{"compound": "LaRh2Zn3", "space_group": "P6/mmm", "method": "SG4", "DOS near EF (about ±0.4 eV) [states/eV per atom]": 0.574}
{"compound": "CuHf4Pd", "space_group": "P4/mmm", "method": "r2SCAN meta-GGA", "mean atomic volume [Å³/atom]": 18.9}